First-principles data

## CrPSiO (Pmc21), spins parallel
r2SCAN results
density of electronic states g(E) within roughly 0.4 eV on either side of the Fermi level: 0.312 states/eV per atom
spin polarization near the Fermi level: 1.59 %
highest spin moment of any atom: 3.599 Bohr magnetons

## Ir4Pt6Ni2CuAu3 (P1)
HSE06 results
density of electronic states g(E) within roughly 0.4 eV on either side of the Fermi level: 0.702 states/eV per atom